Q: What does rev-vdW-DF2 give for Cu(C2H4)* on Al-terminated θ-CuAl2(001) (remark: some starts fell apart, so it may be short-lived)?
A: The nearest-neighbour distance from adsorbate Cu to surface Cu is 2.35 angstrom, the smallest bond length between Cu of the adsorbate and Al of the surface is 2.54 angstrom, the length of the Cu–C bond in the adsorbed state is 2.08 angstrom, the length of the C–H bond in the adsorbed state is 1.09 angstrom and the C–C bond length in the adsorbate is 1.40 angstrom.

Task: estimate the rev-vdW-DF2 result for CuO(hexafluoroacetylacetonate) adsorbed on Cu(111) (hfac: hexafluoroacetylacetonate).
Answer: nearest-neighbour distance from adsorbate Cu to surface Cu 2.52 angstrom, smallest bond length between O of the adsorbate and Cu of the surface 1.96 angstrom, longest Cu–O bond in the adsorbed species 2.15 angstrom, longest O–C bond in the adsorbed species 1.28 angstrom, longest C-C bond length in the adsorbate 1.55 angstrom and longest C–F bond in the adsorbed species 1.36 angstrom